Ca2Zn3Ga5 in Ibam, no. 72
functional: r2SCAN
d_NN(Zn–Ga): 2.45 angstrom
d_NN(Ca–Ga): 3.15 angstrom

Nb2AlB6 in P6/mmm, no. 191
functional: r2SCAN
atomic volume: 8.9 Å³/atom